Calculated properties

Calculations on Tl$_4$In$_4$I$_3$ClBr$_4$ (space group I4mm) with MACE-MPA-0 (machine-learned potential) yield a max. Γ phonon freq. (computed cell) of 102.1 cm^-1.

With SevenNet-0 (machine-learned potential), we obtain for CsRbSnBrCl$_5$ (space group Imm2) a max. Γ phonon freq. (computed cell) of 270.3 cm^-1 and an E$_{mix}$ (ref. CsRbSnBr$_6$ and CsRbSnCl$_6$, both F$\bar{4}$3m) of 1.608 meV/atom.

With PET-MAD-S 1.6 (machine-learned potential), we obtain for AlSb (space group F-43m) a max. Γ phonon freq. (computed cell) of 331.8 cm^-1.

With PET-OMat-S (machine-learned potential), we obtain for Y2Sc2In2GaN7 (space group Imm2) a max. Γ phonon freq. (computed cell) of 607.9 cm^-1.

Calculations on NaLiTaNbO$_6$ (space group R3) with PW91 yield a max. Γ phonon freq. (computed cell) of 773.2 cm^-1.

Calculations on BaSrTiSnO6 (space group I-4) with DFT (PBEsol) yield a max. Γ phonon freq. (computed cell) of 769.0 cm^-1.

With MACE-MPA-0 (machine-learned potential), we obtain for Sr$_3$Zr$_2$SnO$_9$ (space group Cmmm) a max. Γ phonon freq. (computed cell) of 777.0 cm^-1.

With SevenNet-l3i5 (machine-learned potential), we obtain for Zn$_2$PBr (space group P2) a max. Γ phonon freq. (computed cell) of 357.5 cm^-1.

With PBE+D3(BJ), we obtain for CsKNa$_2$ (space group P4/mmm) (remark: doubtful) a max. Γ phonon freq. (computed cell) of 98.29 cm^-1.

Calculations on Ti$_2$S$_3$O (space group Amm2) with SevenNet-l3i5 (machine-learned potential) yield a max. Γ phonon freq. (computed cell) of 512.8 cm^-1.

Calculations on Ag2PbSiS4 (space group Aem2) with MACE-MPA-0 (machine-learned potential) yield a max. Γ phonon freq. (computed cell) of 522.5 cm^-1.

Calculations on SiGe$_3$ (space group P$\bar{4}$m2) with AM05 yield a max. Γ phonon freq. (computed cell) of 394.0 cm^-1 and an alloy formation energy referenced to the Fd$\bar{3}$m phases of germanium and silicon of 13.24 meV/atom.

Calculations on HfSiO$_4$ (space group I4$_1$md) with DFT (r2SCAN) yield a max. Γ phonon freq. (computed cell) of 903.7 cm^-1.

With MACE-MPA-0 (machine-learned potential), we obtain for Zn$_2$BiSbN$_4$ (space group I$\bar{4}$m2) (remark: doubtful: it relaxed to a cell whose proportions differ from the given one's by over 8%) a max. Γ phonon freq. (computed cell) of 430.5 cm^-1.

Calculations on Pb$_2$SeS (space group P4/mmm) with r²SCAN+rVV10 yield a max. Γ phonon freq. (computed cell) of 100.7 cm^-1.

With PET-OMAD-S (machine-learned potential), we obtain for Sn5GeN8 (space group Pm) a max. Γ phonon freq. (computed cell) of 802.5 cm^-1.